{"formula": "am-SiO2 with a surface OH concentration of 4.1 per nm²", "case": "surface O atom (bonded to Si, and to Hf of the adsorbate; 0.6 Å below the adsorbate-free surface's top heavy atom) beside reacted HfCp(NMe2)3 (turned into C11H24HfN3 (with H from the slab, on O)), coverage = 0.69/nm2", "xc": "r2SCAN+rVV10", "remark": "one small patch, and a learned potential made the glass; the surface is metastable, as it has a lower form; other products may be lower", "bond length O-Si [Å]": 1.59, "bond length O-Hf (to the adsorbate) [Å]": 2.05}